| Crystal | Case | Method | Remark | Activation barrier relative to the adsorbed reactant [eV] |
|---|---|---|---|---|
| the reaction TiCpCl2* → TiCpCl* + Cl* on Si-terminated C54-TiSi2(111) | - | RPBE//rev-vdW-DF2 | - | 0.37 |
| reaction Al(Me-amd)* → Al* + Me-amd* on Ru(10-11) | Me-amd: N,N'-dimethylacetamidinate | r2SCAN+rVV10//rev-vdW-DF2 | the same calculation in rev-vdW-DF2 missed its lab check | 0.86 |